Simulation summary

formula	symmetry	method	remark	heat of formation [eV atom⁻¹]	experiment
Na6CS	Pmmm	WC	-	0.09	-
SnSiSe4	F-43m	DFT-PBEsol	doubtful: it includes the strain energy of another functional's geometry	0.33	-
KBaFe4As4 (potassium barium iron arsenide)	C2/m, #12	DFT-PBEsol	-	-0.44	-
Pt2Hg2O7 (platinum mercury oxide)	Fd-3m, #227	DFT-PBEsol	doubtful: it includes the strain energy of another functional's geometry	-0.53	-
WNbSe2Te2	P-6m2, #187	rev-vdW-DF2	-	-0.47	-
MoSeTe	P-3m1, #164	optB88-vdW	doubtful: it includes the strain energy of another functional's geometry	-0.37	-
ZrSiO4	Cmmm, #65	DFT-PBEsol	doubtful: it includes the strain energy of another functional's geometry	-2.98	ZrSiO4 (phase not stated): formation enthalpy = -2036 kJ/mol (298 K)
Ru2Ti2CN	I-4m2, #119	PET-OMat-S (machine-learned potential)	-	-0.38	-